Fe5In2Si [I4/mmm] | DFT (r2SCAN) | volume 14 Å³/atom
Gd4As3 [#220] | r2SCAN+rVV10 | energy of formation -1.5 eV/atom
MnFe15P64 [#5] | DFT (r2SCAN) | shear modulus 130 GPa | Young's modulus 300 GPa
Zn2InPN4 [#82] | HSE06 with spin-orbit coupling where it matters, at 300 K | density-of-states mass of the electrons in HSE06 0.28 mₑ